DFT results

Co4 Fe4 Ni4 Pd3 Pt1 (space group C2/m, no. 12) by PET-OMat-S (machine-learned potential) -> shear modulus (Hill average) 85.13 GPa, Young's modulus (Hill average) 218.5 GPa, highest zone-centre vibration of the computed cell 276.8 cm⁻¹, energy of mixing from CoFePdNi and CoFePtNi in the P2/m structure -0.280 meV/atom, Poisson's ratio (Hill average) 0.283, longitudinal speed of sound in a polycrystal 5.278 km/s
C4 Hf1 Mo1 Zr2 (space group R3m, no. 160) by PBEsol -> lowest optical phonon at the zone centre (negative if imaginary) 103.9 cm⁻¹